{"compound": "BiMn₂O₆Sb", "space_group": "R3", "system": "nonmagnetic calculation", "method": "PBEsol", "remark": "doubtful", "total energy relative to the ferromagnetically initialized calculation [meV per Mn atom]": 1001}
{"compound": "cubic perovskite F₃KMn", "space_group": "Pm3̄m", "system": "magnetic moments reversed on every other (110) plane", "method": "PBE", "remark": "doubtful: it includes the strain energy of another functional's geometry", "total energy relative to the ferromagnetically initialized calculation [meV per Mn atom]": -36.45}
{"compound": "IMnSbSe₂", "space_group": "C2/m", "system": "nonmagnetic calculation", "method": "r2SCAN", "remark": "doubtful: it includes the strain energy of another functional's geometry", "total energy relative to the ferromagnetically initialized calculation [meV per Mn atom]": 2736}
{"compound": "Cd₃Mn₂Te₅", "space_group": "R3̄m", "system": "magnetic moments reversed on every other (101̄0) plane", "method": "r2SCAN", "remark": "doubtful: it includes the strain energy of another functional's geometry", "total energy relative to the ferromagnetically initialized calculation [meV per Mn atom]": -8.03}
{"compound": "MnC2O6", "space_group": "P21/c", "system": "no spin", "method": "PBE+D3(BJ)", "total energy relative to the ferromagnetically initialized calculation [meV per Mn atom]": 1699}
{"compound": "MnSe₃Sn", "space_group": "R3", "system": "nonmagnetic calculation", "method": "r2SCAN", "remark": "doubtful: it includes the strain energy of another functional's geometry", "total energy relative to the ferromagnetically initialized calculation [meV per Mn atom]": 1662}
{"compound": "Mn₃S₂Se", "space_group": "I4̄m2", "system": "nonmagnetic calculation", "method": "LDA", "remark": "doubtful: it includes the strain energy of another functional's geometry", "total energy relative to the ferromagnetically initialized calculation [meV per Mn atom]": -558.1}
{"compound": "B₄Mn", "space_group": "Immm", "system": "nonmagnetic calculation", "method": "r2SCAN", "remark": "doubtful: it includes the strain energy of another functional's geometry", "total energy relative to the ferromagnetically initialized calculation [meV per Mn atom]": 124.3}